DFT results

With TASK, we obtain for Ni<sub>2</sub>AuSn<sub>4</sub> intermetallic (space group R-3m) a N(E) within ~0.2 eV of E<sub>F</sub> of 0.332 states/eV per atom.

With HSEsol, we obtain for TiCoCuZn (space group F-43m) a net spin moment of 0.45 μB per atom.